DFT results

[r2SCAN+rVV10] amorphous phase of La2O3, reaction La-O + HBr → La-Br + H-O of one molecule with one La-O bond, one reaction site selected for a low transition state, bond length 2.53 Å, 6 O on the attacked La, 4 La on the leaving O, angles to that bond at O of 98°, 106° and 139° (remark: a learned potential made the glass; other bonds change too; the molecule falls apart with no barrier; the attacked bond doesn't fully break; includes a lasting rearrangement of the glass): zero-point vibrational energy correction to the reaction energy (isolated molecule and bare glass as reactants) = 0.16 eV
[r2SCAN+rVV10] unpassivated Pd(111) surface, reaction SiH2Cl2 → SiH2Cl* + Cl* (dissociative adsorption), 1.05 nm² slab cell (remark: other bonds change too; r2SCAN+rVV10's magnetism here may be an artefact): zero-point energy correction to the reaction energy from the separated reactants to the product = -0.09 eV
[r2SCAN+rVV10] Si2N2O (amorphous, surface groups per nm²: 1.7 NH2, 3.4 OH, 3.4 NH), etch step (*O)Si(OH)3 + H2O(g) + H2O(g) → *OH + H2O(g) + Si(OH)4(g) (H2O breaking the last Si-O back bond, with a second H2O as the proton's relay; once the site has reacted with 2 H2O), Si site with initial Si-O bond lengths of 1.62, 1.62, 1.63 and 1.63 Å, cleavage of the 1.62 Å bond, 1.18 nm² surface cell (remark: its edge-sharing tetrahedra may be unusually reactive; one patch of a glass that a learned potential made; one site of one small amorphous model; the surface is metastable, as it has a lower form): zero-point energy correction to the reaction energy from separated reactants to separated products = 0.01 eV
[r2SCAN+rVV10] Si(100)-(2×1), with one F on each dimer atom, etch step (*Si)2(*SiF)GeF + F(g) → (*Si)(*SiF)GeF2 + *Si• (F• breaking the Ge-Si back bond, from the Ge side; Ge in place of the reacting Si atom), 1.18 nm² cell (remark: its electronic state is in doubt): zero-point energy correction to the reaction energy, from separated reactants to product = 0.04 eV
[r2SCAN+rVV10] Ge(110), with one H on each top Ge atom, etch step (*Ge)(*GeH)2GeH + F2(g) → (*Ge)(*GeH)2GeF + HF(g) (F2 replacing H), 1.36 nm² cell: zero-point energy correction to the reaction energy from separated reactants to separated products = 0.04 eV
[r2SCAN+rVV10] hydrogenated a-Si containing 10 atomic percent hydrogen (represented by H12Si108), reaction Si-Si + HCl → Si-Cl + H-Si of one molecule with one Si-Si bond, at one typical 2.29 Å bond, attacked Si bonded to 1 H and 3 Si, leaving Si bonded to 4 Si at 103°, 113° and 123° to the bond (remark: a learned potential made the glass; other bonds change too; some cells of the glass have a lower form; the attacked bond doesn't fully break): zero-point vibrational energy correction to the reaction energy (isolated molecule and bare glass as reactants) = 0.04 eV
[r2SCAN+rVV10] clean GaSb(110) slab, etch step (*F)2GaF2 → the surface without it + GaF3(g) (GaF3 leaving; once the site has reacted with 3 F2), lateral cell area of 1.58 nm² (remark: other bonds change too): zero-point vibrational energy correction to the reaction energy, final state the separated products = -0.03 eV
[r2SCAN+rVV10] amorphous phase of Ga2O3, reaction Ga-O + HCl → Ga-Cl + H-O of one molecule with one Ga-O bond, at a typical 2.01 Å bond making Ga–O–Ga angles of 107° and 131°, target Ga bonded to 6 O, leaving O to 3 Ga (remark: a learned potential made the glass; other bonds change too; the molecule falls apart with no barrier): zero-point vibrational energy correction to the reaction energy (isolated molecule and bare glass as reactants) = 0.18 eV
[r2SCAN+rVV10] otherwise H-saturated 3C-SiC(001)-2×1 slab, reaction SiCl2(g) → SiCl2* (addition to dangling bonds; the Si atom bridges the two sites) at the two atoms of one dimer (bare Si and bare Si), 1.52 nm² slab cell: zero-point energy correction to the reaction energy from the separated reactants to the product = 0.08 eV
[r2SCAN+rVV10] GaN (10-10) surface, otherwise clean, reaction Al(CH3)2* + H* → AlCH3* + CH4(g) (elimination from an adsorbed fragment; the group's CH3 leaves with the other site's H) at two bonded surface atoms (Ga-H and N-Al(CH3)2), 1.32 nm² slab cell (remark: the initial surface has a lower form; the surface rearranged as it relaxed): change in zero-point energy on reaction to the separated products = 0.04 eV
[r2SCAN+rVV10] amorphous phase of Zn2SiO4, reaction Zn-O + CH3OH → Zn-OCH3 + H-O of one molecule with one Zn-O bond, for one 1.94 Å bond chosen for a low-energy transition state, attacked Zn bonded to 4 O, leaving O bonded to 1 Si and 2 Zn at 91° and 164° to that bond (remark: a learned potential made the glass; other bonds change too; the attacked bond doesn't fully break; counted from a lower form of the glass): zero-point vibrational energy correction to the reaction energy (isolated molecule and bare glass as reactants) = 0.07 eV
[r2SCAN+rVV10] a-Si3N4 (4.3 F nm⁻², 4.3 NH nm⁻²), etch step (*N)2(*NH)SiF + COF2(g) → (*N)2SiF2 + *NH(COF) (COF2 breaking the Si-N back bond (to *NH)), Si site, starting coordination 1 F (1.59 Å) + 3 N (1.69, 1.80, 1.84 Å), rupture of the 1.69 Å bond, lateral cell area 1.16 nm² (remark: its edge-sharing tetrahedra may be unusually reactive; one patch of a glass that a learned potential made; one site of one small amorphous model; other bonds change too; the path runs on past a lower adduct; the surface is metastable, as it has a lower form): ZPE correction to the reaction energy (separated reactants → product) = 0.08 eV
[r2SCAN+rVV10] unpassivated Pt(111) surface, reaction AlMe2* → AlMe* + Me* (further dissociation; following AlMe3 → AlMe2* + Me*; the grafted Al is bonded to three Pt of the surface), 1.07 nm² slab cell (remark: a ligand had already left the adsorbed group, unlike in the equation; its electronic state is in doubt; the initial surface has a lower form; the starting fragment isn't quite the equation's; the starting surface has a lower form): zero-point energy correction to the reaction energy = 0.04 eV
[r2SCAN+rVV10] SiO2(101) surface (α-cristobalite) bearing 4.9 OH/nm² as single silanols, reaction O-H* + Mn(iPr-amd)2 → O-Mn(iPr-amd)* + HiPr-amd (first ligand exchange; iPr-amd = N,N'-diisopropylacetamidinato), 1.63 nm² slab cell (remark: a second program differs on some of this step's energies): zero-point energy correction to the reaction energy from the separated reactants to the separated products = 0.04 eV
[r2SCAN+rVV10] Si0.5Ge0.5(100)-(2×1), with one H on each dimer atom, etch step (*Ge)2GeH2 → the surface without it + GeH2(g) (GeH2 leaving; once the site has reacted with 1 H2), 1.22 nm² cell (remark: one random arrangement of the alloy): zero-point vibrational energy correction to the reaction energy, products at infinite separation = -0.17 eV
[r2SCAN+rVV10] bare TiN(111), ending in Ti, etch step NF3(g) → 3 F (each on 3 Ti) + N (on 3 Ti) (NF3 breaking its N-F bond), 0.93 nm² cell (remark: its electronic state is in doubt; r2SCAN+rVV10's magnetism here may be an artefact): zero-point energy correction to the reaction energy, from separated reactants to product = -0.03 eV
[r2SCAN+rVV10] amorphous phase of In2O3, reaction In-O + NH3 → In-NH2 + H-O of one molecule with one In-O bond, a 2.15-Å bond chosen so that the product is low in energy, with 6 O on the attacked In and 4 In on the leaving O at 95°, 103° and 124° to the bond (remark: a learned potential made the glass; other bonds change too): zero-point vibrational energy correction to the reaction energy (isolated molecule and bare glass as reactants) = 0.10 eV
[r2SCAN+rVV10] amorphous phase of Na2Si2O5, reaction Na-O + HF → Na-F + H-O of one molecule with one Na-O bond, reacting bond 2.2 Å long, chosen for low transition-state and product energies, attacked atom Na bonded to 3 O, leaving atom O bonded to 1 Si and 2 Na, angles 87° and 145° to the bond (remark: a learned potential made the glass; other bonds change too; the molecule falls apart with no barrier): zero-point vibrational energy correction to the reaction energy (isolated molecule and bare glass as reactants) = 0.07 eV
[r2SCAN+rVV10] amorphous phase of SrTiO3, reaction Sr-O + HCl → Sr-Cl + H-O of one molecule with one Sr-O bond, at a representative 2.5 Å Sr–O bond, with the attacked Sr coordinated by 8 O, and the leaving O by 1 Ti and 3 Sr at 94°, 106° and 114° to that bond (remark: a learned potential made the glass; other bonds change too; the molecule falls apart with no barrier; the attacked bond doesn't fully break): zero-point vibrational energy correction to the reaction energy (isolated molecule and bare glass as reactants) = 0.16 eV
[r2SCAN+rVV10] ScF3(100) at its fivefold site, ligand transfer F* + HI → I* + HF, which hands I to a top Sc atom (originally bonded to 5 F), 1.62 nm² cell: zero-point energy correction to the reaction energy, from separated reactants to separated products = 0.07 eV
[r2SCAN+rVV10] GaF3(01-12), fivefold site, ligand transfer F* + NbCl5 → Cl* + NbFCl4, which hands Cl to a top Ga atom (originally bonded to 5 F), lateral cell area of 2.01 nm² (remark: the ligand ends on another atom): zero-point energy correction to the reaction energy, from separated reactants to separated products = 0.00 eV
[r2SCAN+rVV10] amorphous phase of WO3, reaction W-O + HCl → W-Cl + H-O of one molecule with one W-O bond, at one 1.7 Å bond picked for a low transition state, with the attacked W bonded to 5 O, and the leaving O to 1 W (remark: a learned potential made the glass; other bonds change too; its cells are open ones, with large voids; the attacked bond doesn't fully break): zero-point vibrational energy correction to the reaction energy (isolated molecule and bare glass as reactants) = 0.12 eV
[r2SCAN+rVV10] otherwise clean InP(111)A-2x2, reaction H2(g) + Cl* → H* + HCl(g) (exchange with a surface group; the molecule's H atom bonds to the surface group's Cl atom, and the rest of the molecule stays on the surface) at a surface In atom, next to an H-covered P atom, in-plane cell area 1.80 nm²: zero-point energy correction to the reaction energy from the separated reactants to the separated products = 0.05 eV